Calculated properties

HSE06 predicts that ScLiSe2 [P-3m1, #164] has a ρ of 4.241 g cm⁻³, an average nearest-neighbour interatomic distance of 2.724 Å, a lattice parameter a of 3.818 Å, a lattice constant c of 6.507 Å and a ⟨d⟩ from the Li site to its 6 NNs of 2.773 Å.
PBEsol predicts that Sc3PtGa3Si2 [P-62m] has a mean atomic volume of 16.6 Å3/atom.
HSE06 gives HfZrTa2Ge2 [I4mm, #107] a compression modulus of 166 GPa.
PBEsol predicts that Ca2MoO5 [C2] (at 3 GPa) has a lowest zone-center optical phonon frequency (negative if imaginary) of 157.6 cm⁻¹.